First-principles data

- Ge(100)-(2×1), with one H on each dimer atom versus amorphous SiO2 with 4.1 OH per nm², initial uptake of GeCl4 with no inhibitor, precursor at 10 Pa: transition-state theory on rev-vdW-DF2//r2SCAN+rVV10 (no better than guessing on published processes) (remark: this method missed its lab check on sticking probabilities; first steps on ideal surfaces, not a film's selectivity; one patch of a glass that a learned potential made; the limits are for a further step that takes 1 s or no time; the reference surface relaxed to a lower form; the slab has a lower form; this approach missed its lab check on selectivity; uptake on H-terminated Ge is rough; uptake on SiO2 may be too high) lower limit of the log10 uptake rate ratio (H-terminated Ge/SiO2) at 400 °C -3.2, lower limit of the log10 uptake rate ratio (H-terminated Ge/SiO2) at 500 °C -4.3, lower limit of the log10 uptake rate ratio (H-terminated Ge/SiO2) at 600 °C -5.1, high end of the range of log10(rate of uptake on Ge with H termination / rate on SiO2) at 400 °C 0.2, high end of the range of log10(rate of uptake on Ge with H termination / rate on SiO2) at 500 °C 0.3, high end of the range of log10(rate of uptake on Ge with H termination / rate on SiO2) at 600 °C 0.4